DFT results

crystal	symmetry	theory	result
Cd(NH3)2S	C2/c	r²SCAN+rVV10	effective electron mass in the b direction 0.29 m_e; electron mass in a direction 2° away from the perpendicular to the b–c plane 0.34 m_e; effective electron mass at 2° to the c direction 0.36 m_e
AgSc2PuO8	C2/m	r2SCAN meta-GGA	effective electron mass in the b direction 0.40 m_e; electron effective mass at 14° from the normal to the ab plane 1.2 m_e; electron effective mass at 14° from the a axis 4.5 m_e
C$_{15}$H$_{12}$CrN$_2$O$_2$S$_2$	P-1	r²SCAN+rVV10	effective electron mass at 2° to the c direction 3.0 m_e; electron effective mass at 22° from the a axis 17 m_e; electron effective mass at 18° from [1−10] 43 m_e
Mg$_4$W$_2$O$_9$	C2/c	r²SCAN+U	electron effective mass at 4° from the normal to the ab plane 4.7 m_e; effective electron mass in the b direction 4.9 m_e; electron effective mass at 4° from the a axis 7.2 m_e
NaAl$_5$Ti$_2$O$_{12}$	Pbam	r2SCAN meta-GGA	electron effective mass along c 2.8 m_e; m$_e$* along a 34 m_e
AuBS$_2$	C2/c	r²SCAN+rVV10	electron effective mass at 5° from [10−1] 0.88 m_e; effective electron mass in the b direction 1.7 m_e; electron effective mass at 14° from [101] 2.5 m_e
CaBiCrO$_5$	P2$_1$/c	r²SCAN+U	effective electron mass in the b direction 4.2 m_e; electron effective mass at 2° from [101] 9.1 m_e; electron effective mass at 18° from [10−1] 16 m_e
Rb$_3$Na$_3$CaBr$_8$	R-3m	r²SCAN+rVV10	electron effective mass in the ab plane 0.39 m_e; electron effective mass along c 0.37 m_e
CaFe$_2$Sb$_2$(PO$_4$)$_6$	R-3	r²SCAN+U	electron effective mass in the ab plane 41 m_e; electron effective mass along c 32 m_e
Cs$_2$Li$_2$PuS$_4$	C2/m	r²SCAN+rVV10	effective electron mass in the b direction 4.1 m_e; effective electron mass at 23° to the c direction 41 m_e; electron effective mass at 10° from [101] 44 m_e
MgSnO3	Pnma	r2SCAN meta-GGA	effective electron mass in the b direction 0.31 m_e; electron effective mass along c 0.31 m_e; m$_e$* along a 0.34 m_e
ordered Na$_{1.5}$Li$_{0.5}$TiSe$_3$	C2/m	r2SCAN meta-GGA	m$_e$* along a 1.4 m_e; effective electron mass in the b direction 2.2 m_e; out-of-plane (⊥ ab) electron effective mass m* 5.5 m_e
Na3Tl3PdO8	R-3m	r2SCAN meta-GGA	electron effective mass in the ab plane 0.41 m_e; electron effective mass along c 0.46 m_e
Li2AmF6	P-31m	r2SCAN meta-GGA	electron effective mass in the ab plane 31 m_e; electron effective mass along c 15 m_e
CsBC$_4$N$_4$	I4$_1$/a	r2SCAN meta-GGA	electron effective mass in the ab plane 11 m_e
Sr$_2$PtSnO$_6$	P2$_1$/c	r2SCAN meta-GGA	effective electron mass in the b direction 0.91 m_e; electron effective mass at 12° from the normal to the ab plane 1.0 m_e; electron effective mass at 12° from the a axis 1.1 m_e
perovskite SrHfS$_3$	-	r2SCAN meta-GGA	effective electron mass in the b direction 0.35 m_e; m$_e$* along a 0.51 m_e; electron effective mass along c 0.58 m_e
C$_{12}$H$_{12}$Cl$_4$N$_2$Pd	P-1	r²SCAN+rVV10	effective electron mass along a direction 25° from [010] 0.52 m_e; electron effective mass at 14° from [11−1] 2.0 m_e; electron effective mass at 6° from [101] 3.5 m_e
GaGeI$_3$	Cmcm	r²SCAN+rVV10	m$_e$* along a 0.22 m_e; electron effective mass along c 0.48 m_e; effective electron mass in the b direction 0.49 m_e
C$_{14}$H$_8$N$_2$O$_8$	P-1	r²SCAN+rVV10	m$_e$* along a 1.9 m_e; m$_e$* at 2° from the (010) plane normal 11 m_e
LiC$_2$O$_2$	C2/m	r2SCAN meta-GGA	electron effective mass along c 1.6 m_e; effective electron mass in the b direction 31 m_e
C12H9N3O2S	P-1	r²SCAN+rVV10	effective electron mass along a direction 12° from [010] 4.4 m_e; electron mass in a direction 22° away from the perpendicular to the b–c plane 15 m_e
Ca$_3$Y$_2$NpN$_6$	C2/m	r2SCAN meta-GGA	electron effective mass at 3° from the normal to the ab plane 5.6 m_e; effective electron mass in the b direction 5.9 m_e; electron effective mass at 3° from the a axis 9.0 m_e
LiBiPt2O4	P4/nmm	r2SCAN meta-GGA	electron effective mass in the ab plane 0.35 m_e; electron effective mass along c 0.43 m_e
triclinic C14H12AgN3O5	P-1, no. 2	r²SCAN+rVV10	m$_e$* along a 4.5 m_e; effective electron mass at 5° to the c direction 37 m_e
Sr$_2$CaO$_3$	Fddd	r2SCAN meta-GGA	effective electron mass in the b direction 0.53 m_e; m$_e$* along a 0.54 m_e; electron effective mass along c 0.55 m_e
In$_2$ZrF$_6$	P-3m1	r2SCAN meta-GGA	electron effective mass in the ab plane 0.54 m_e; electron effective mass along c 1.6 m_e
Ba$_3$CuU$_2$S$_9$	Cm	r²SCAN+rVV10	electron effective mass at 4° from [101] 1.9 m_e; effective electron mass in the b direction 11 m_e; electron effective mass at 15° from [10−1] 13 m_e
Na4CuTeO6	C2/c	r2SCAN meta-GGA	electron effective mass at 9° from the normal to the ab plane 3.9 m_e; electron effective mass at 9° from the a axis 9.2 m_e
ZnInGaSeS$_3$	P1	r2SCAN meta-GGA	electron effective mass at 5° from [1−10] 0.21 m_e; electron effective mass at 13° from [110] 0.22 m_e; electron effective mass at 12° from the normal to the ab plane 0.27 m_e
C$_{18}$H$_{20}$O$_4$	P-1	r²SCAN+rVV10	electron effective mass at 7° from the a axis 1.2 m_e; effective electron mass along a direction 16° from [010] 1.8 m_e; electron effective mass at 9° from the normal to the ab plane 2.9 m_e
Rb$_3$GdF$_6$	C2/m	r2SCAN meta-GGA	electron mass in a direction 9° away from the perpendicular to the b–c plane 0.53 m_e; effective electron mass in the b direction 0.55 m_e; effective electron mass at 9° to the c direction 0.59 m_e